DFT results

1. Si5GeN8 (I-4, No. 82): GGA-PBEsol calculated VBM–CBM gap 3.57 eV
2. rock-salt PbSe (Fm-3m), (110) surface, 13.1 Å film: GGA-PBEsol ionization potential 4.70 eV
3. NiAgAl2 (R-3m), (11-20) surface, 8.4 Å film: GGA-PBE (remark: doubtful: it includes the strain energy of another functional's geometry) specific surface energy 1.18 J/m^2
4. TaWN2 (Pmm2, No. 25), substitutional Sb on the Ta site (Sb_Ta), site fraction 1/8: GGA-PBEsol substitutional energy 5.26 eV
5. rutile GeO2 (P42/mnm), (110) surface, 6.3 Å film: r2SCAN meta-GGA specific surface energy 0.95 J/m^2
6. SrNiO2(001) surface (Cmcm, No. 63), 7.4-Å-thick slab: rigid-ion Morse (force field) specific surface energy 1.04 J/m^2
7. AlBN2 (Cm, No. 8): HSE06@PBE calculated VBM–CBM gap 4.29 eV
8. HZO(100) surface (Pmmn, No. 59), 3.6-Å-thick slab: GGA-PBEsol ionization potential 6.14 eV
9. ThIr2Si2 (P4/nmm, No. 129): r2SCAN meta-GGA unit-cell parameter a 4.177 Å, lattice constant c 9.931 Å
10. Zn4Se2TeS (I-42m): r2SCAN meta-GGA me* 0.14 mₑ
11. NiGaS2Br2 (Pmm2, No. 25), 2D slab, 2-layer stack: rVV10 (remark: doubtful) cleavage energy 0.32 J/m^2
12. AgAu2 (Immm), Ga substituting for Au, 25% Ga: GGA-PBEsol (remark: doubtful) lattice constant c 8.530 Å, relative variation of the volume per atom -0.972 %
13. MoReS2Te2 (Cm, No. 8), 2D slab, 2-layer stack: PBE+D3(BJ) average nearest-neighbor distance ⟨dNN⟩ 2.492 Å, height difference Δz between the highest and lowest atoms 9.961 Å, average spacing between neighboring layers 6.367 Å
14. NiAs2O4 (P42/mbc, No. 135): PBE+U largest local magnetic moment (spin contribution) 1.739 Bohr magnetons
15. BiSbSeTe2 (C2/m, No. 12), 2D slab, 3-layer stack: PBE+D3(BJ) ionization potential 4.84 eV
16. AuCuSn8 (C222), (010) surface, 5.8 Å film: GGA-PBEsol (remark: doubtful) DOS near EF (about ±0.2 eV) 0.475 states/eV per atom